r2SCAN meta-GGA predicts that wz-AlN with a cation-site Y concentration of 41.7% (stress-free, one quasi-random Al28Y20N48 cell, uniform polarization reversal through the layered hexagonal structure) has a spontaneous polarization (half the charge switched along c) of 98.8 μC/cm². ωB97X-D3(BJ) predicts that the post-reaction complex for the gas-phase ligand metathesis MoOCl₄ + Al(CH₃)₃ → MoO(CH₃)Cl₃ + Al(CH₃)₂Cl (singlet) has a Mo-Cl distance (bond that the reaction breaks) of 2.68 Å, a Mo-Cl Mayer bond order (bond that the reaction breaks) of 0.50, a Al-C distance (bond that the reaction breaks) of 3.69 Å, a Al-C Mayer bond order (bond that the reaction breaks) of 0.00, a Mo-C distance (bond that the reaction forms) of 2.12 Å and a Mo-C Mayer bond order (bond that the reaction forms) of 1.10. r2SCAN meta-GGA predicts that hexagonal Ru (ruthenium metal) (space group P6₃/mmc, no. 194) (in tension along [10-11], other stresses relaxed) has a volume change (at 1% tensile strain) of 0.5 %, a volume change (at 2.5% tensile strain) of 1.3 %, a volume change (at 5% tensile strain) of 2.5 %, a volume change (at 7.5% tensile strain) of 3.7 %, a volume change (at 8.8% tensile strain) of 4.1 % and a volume change (at 10% tensile strain) of 4.5 %. r2SCAN ΔSCF predicts that a Zn atom (neighbours O at 1.97, 2.02, 2.03 and 2.21 Å; H at 1.75 Å; nearest metal Zn at 2.85 Å; 1.75 Å from the defect) at interstitial H (charge -1; as H on metal; nearest metals Zn at 1.8 Å, In at 1.8 Å, In at 2.6 Å, In at 3.2 Å and Ga at 3.3 Å) in amorphous InGaZnO₄ (remark: not checked against measurements; a learned potential made the glass; usually not the lowest form at this charge; includes a lasting rearrangement of the glass; without the cell's charged background, about 0.2 eV higher per unit of positive charge) has a core-level Zn 2p binding-energy shift (relative to its element's mean in the defect-free film) of -0.07 eV. HSE06-D3(BJ)//r2SCAN+rVV10 with a ωB97M-V cluster correction predicts that the reaction Si2Cl6(g) → Si2Cl5* + Cl* (dissociative adsorption) at two bonded surface atoms (bare Si and bare Si) on otherwise H-terminated Si(110) (1.25 nm² cell) (remark: r2SCAN+rVV10 missed its lab check on barriers) has an activation barrier (from the adsorbed state) of 0.32 eV, a transition-state energy (relative to the separated reactants) of -0.23 eV, a reverse barrier of 2.14 eV and an overall barrier (largest rise from any state to a later one) of 0.32 eV. r2SCAN meta-GGA predicts that polar orthorhombic (Pca21) ZrO2 with Ti on 18.8% of the cation sites (stress-free, one quasi-random Zr26Ti6O64 cell, uniform polarization reversal with oxygen crossing the cation planes, through Pbcm) (remark: not checked against measurements) has a switching barrier of 108.1 meV per formula unit, an energy of the reversed state relative to the start, with the dopants left in place of 0.4 meV per formula unit and a spontaneous polarization (half the charge switched along c) of 78.5 μC/cm². HSE06 hybrid DFT predicts that V_Si near the fully strained Si₀.₇₅Ge₀.₂₅/Si(001) heterointerface (7.6 Å into the Si0.75Ge0.25 from interface 1, at a site bonded to 1 Ge + 3 Si) (remark: one site in one model; shallow levels aren't counted) has a stable charge with the Fermi level at the VBM of Si0.75Ge0.25 of 0.00 e and a stable charge with the Fermi level at the CBM of Si0.75Ge0.25 of -2 e. LAK on r2SCAN geometries predicts that a Zn atom (neighbours O at 1.93, 2.00 and 2.02 Å; H at 1.69 Å; nearest metal Zn at 3.06 Å; 1.69 Å from the defect) at an O vacancy holding one H (charge +1; as H on metal; the missing O was bonded to 3 In and 1 Zn; nearest metals Zn at 2.1 Å, In at 2.1 Å, In at 2.6 Å, In at 3.1 Å and In at 3.2 Å) in amorphous In-Zn-O with In:Zn = 1:2 (remark: such values missed their lab check; a learned potential made the glass) has a quadrupole coupling C_Q of ⁶⁷Zn of 19.2 MHz and a field-gradient asymmetry η of 0.58. scalar-relativistic r2SCAN predicts that an isolated pair of neutral H and Ba atoms (lowest electronic state found, relative to the separate atoms) (remark: not checked against measurements) has an interaction energy (0.6 Å apart) of 92.04 eV, an interaction energy (0.7 Å apart) of 57.90 eV, an interaction energy (0.8 Å apart) of 36.83 eV, an interaction energy (0.9 Å apart) of 23.64 eV, an interaction energy (1 Å apart) of 15.23 eV and an interaction energy (1.1 Å apart) of 9.720 eV. LAK on r2SCAN geometries predicts that an In atom (neighbours O at 2.09, 2.15, 2.55 and 2.64 Å; nearest metal In at 3.14 Å; 2.6 Å from the defect) with the most spin in its sphere at an O vacancy holding one H (charge 0; as H on metal; the missing O was bonded to 1 In and 2 Zn; nearest metals Zn at 1.8 Å, Zn at 1.8 Å, In at 2.6 Å, Ga at 3.3 Å and Ga at 3.7 Å) in amorphous phase of In-Ga-Zn-O with 1:2:1 cation stoichiometry (remark: not checked against measurements; a learned potential made the glass; the isotropic part lacks core polarization; this form is never the stable one in HSE06) has an isotropic ¹¹⁵In hyperfine coupling of 8607 MHz, a principal ¹¹⁵In hyperfine value (smallest in size) of 8523 MHz, a principal ¹¹⁵In hyperfine value (middle in size) of 8533 MHz and a principal ¹¹⁵In hyperfine value (largest in size) of 8766 MHz. r2SCAN-D4//PBE0-D3(BJ) gives the gas-phase reaction Al(iPr-amd)(CH3)2 → Al(CH3CH(CH3)NC(CH2)NCH(CH3)CH3)(CH3) + CH4 (iPr-amd: N,N'-diisopropylacetamidinate) (remark: the same calculation in ωB97M-V missed its lab check on main-group barriers) an activation enthalpy at 298 K (one step) of 236.5 kJ/mol. scalar-relativistic MP2 predicts that an isolated pair of neutral Tc and I atoms (lowest electronic state found, classical scattering by the repulsive part of the potential, by centre-of-mass energy) (remark: not checked against measurements) has a momentum-transfer cross section (at 100 eV) of 5.51 Å², a momentum-transfer cross section (at 300 eV) of 3.54 Å², a momentum-transfer cross section (at 1000 eV) of 1.95 Å² and a momentum-transfer cross section (at 3000 eV) of 1.06 Å².